First-principles data

| formula | case | functional | result |
|---|---|---|---|
| gas-phase protolysis TaH3Cp2 + HCl → TaH2Cp2Cl + H2 | - | ωB97X-D3(BJ) | Ta-H distance (reacting bond in the first reactant) 1.77 Å; Ta-H Mayer bond order (reacting bond in the first reactant) 0.92; Hirshfeld charge on the Ta in the first reactant 0.25 e; H-Cl distance (reacting bond in the second reactant) 1.28 Å; H-Cl Mayer bond order (reacting bond in the second reactant) 0.99 |
| reactant complex of the gas-phase ligand exchange TaH3Cp2 + Zn(C2H5)2 → TaH2(C2H5)Cp2 + ZnH(C2H5) | calculated as a singlet | ωB97X-D3(BJ) | Ta-H distance (bond that the reaction breaks) 1.79 Å; Ta-H Mayer bond order (bond that the reaction breaks) 0.74; Zn-C distance (bond that the reaction breaks) 2.01 Å; Zn-C Mayer bond order (bond that the reaction breaks) 0.94; Ta-C distance (bond that the reaction forms) 4.22 Å; Ta-C Mayer bond order (bond that the reaction forms) 0.00 |